compound	case	functional	⟨d⟩ of the stretching bonds [Å]
α-cristobalite SiO2(101) with 4.9 single silanols per nm²	band of the O-H stretch of weakly hydrogen-bonded OH bonded to Si (the higher in wavenumber of 2 such; 2 modes per cell) at the reacting site before the step O-H* + SiMe2(NMe2)2 → O-SiMe2(NMe2)* + HNMe2, 1.6 nm² cell	DFT (PBEsol)	0.979